{"formula": "amorphous SiO2 surface with an F coverage of 4.1 nm⁻²", "case": "reaction Si* + F* + CH4(g) → Si(CH3)* + HF(g) at a top Si atom (originally bonded to 3 O and 1 F), 1.45 nm² cell", "xc": "r²SCAN+rVV10", "remark": "not checked against measurements; one patch of a glass that a learned potential made", "energy of reaction for ligand uptake [eV]": 1.48}